Calculated properties

Task: estimate the hybrid DFT (HSE06) result for C on N's site next to Mg on Al's site in wurtzite AlN (space group P63mc) (charge 0, spin 1, about Cs symmetry, nucleus: Mg with 3 N at 1.99 Å and 1 C at 2.24 Å, part of the defect, 2.24 Å from the atom with the most spin) (remark: the ground state is unsure).
Answer: ²⁵Mg nuclear quadrupole coupling constant 20.3 MHz, η_EFG 0.03, net spin within the atom's Voronoi cell 0.061 electrons, p contribution to the site's PAW-sphere spin magnetisation 0.012 electrons and d contribution to the site's PAW-sphere spin magnetisation 0.007 electrons

Q: What does hybrid DFT (HSE06) give for a magnesium dopant on a germanium site (MgGe) in alpha-quartz GeO2 (space group P3_121) (charge -1, spin 1/2, about C2 symmetry, nucleus: Mg with 4 O at 1.87 to 1.97 Å, part of the defect, 1.96 Å from the atom with the most spin)?
A: The ²⁵Mg nuclear quadrupole coupling constant is 14.8 MHz, the η_EFG is 0.85, the net spin within the atom's Voronoi cell is -0.009 electrons, the s-orbital spin population in the atom's PAW sphere is -0.002 electrons, the p contribution to the site's PAW-sphere spin magnetisation is -0.003 electrons and the d contribution to the site's PAW-sphere spin magnetisation is -0.001 electrons.

Q: What does DD-PBE0 on HSE06 geometries give for the hydrogen–magnesium complex (H_i–Mg_B) in cubic BN (charge +1, spin 1/2, about Cs symmetry, nucleus: Mg with 4 N at 1.83 to 1.86 Å, part of the defect, 1.86 Å from the atom with the most spin) (remark: probably depends on the cell's size)?
A: The ²⁵Mg nuclear quadrupole coupling constant is -12.4 MHz and the net spin within the atom's Voronoi cell is 0.020 electrons.

Task: estimate the r2SCAN on HSE06 geometries result for the lithium–lithium complex (LiMg–LiMg) in MgO (space group Fm-3m) (charge -1, spin 1/2, about C2v symmetry, nucleus: Mg with 6 O at 2.04 to 2.13 Å, 2.1 Å from the atom with the most spin, mean of 2 alike) (remark: HSE06, which gave the structure, may spread the hole too far; the sign means little, as η is near 1).
Answer: ²⁵Mg nuclear quadrupole coupling constant 0.70 MHz

Q: What does DD-PBE0 on HSE06 geometries give for Mg on Ge's site in diamond-cubic Ge (space group Fd-3m) (at the measured lattice, charge -1, spin 1/2, about Cs symmetry, nucleus: Mg with 4 Ge at 2.51 to 2.57 Å, part of the defect, 2.57 Å from the atom with the most spin) (remark: not fully relaxed; probably depends on the cell's size; sensitive to the k-mesh)?
A: The ²⁵Mg nuclear quadrupole coupling constant is 3.92 MHz and the net spin within the atom's Voronoi cell is 0.055 electrons.

Q: What does DD-PBE0 on HSE06 geometries give for the silicon–magnesium complex (SiC–MgC) in C (space group Fd-3m) (charge -1, spin 1/2, about Cs symmetry, nucleus: Mg with 9 C at 1.80 to 2.22 Å and 1 Si at 2.22 Å, part of the defect, 1.8 Å from the atom with the most spin)?
A: The ²⁵Mg nuclear quadrupole coupling constant is -16.7 MHz and the net spin within the atom's Voronoi cell is 0.025 electrons.

Q: What does DD-PBE0 on HSE06 geometries give for Li on Zn's site next to Mg on Zn's site in InGaZnO4 (space group P2/m) (Ga and Zn ordered in rows, charge +1, spin 1, about Cs symmetry, nucleus: Mg with 5 O at 1.97 to 2.17 Å, part of the defect, 4.11 Å from the atom with the most spin)?
A: The ²⁵Mg nuclear quadrupole coupling constant is -2.24 MHz and the net spin within the atom's Voronoi cell is 0.000 electrons.

Task: estimate the PBEsol on HSE06 geometries result for the magnesium–fluorine complex (MgTi–FO) in tetragonal SrTiO3 (space group I4/mcm) (charge 0, spin 1/2, on the O site with 4 Sr and 2 Ti at a mean 2.49 Å, about C1 symmetry, nucleus: Mg with 5 O at 1.99 to 2.04 Å and 1 F at 2.02 Å, part of the defect, 2.04 Å from the atom with the most spin) (remark: this charge is never the stable one; some of the distortion may be the host's own).
Answer: ²⁵Mg nuclear quadrupole coupling constant 4.18 MHz and net spin within the atom's Voronoi cell -0.003 electrons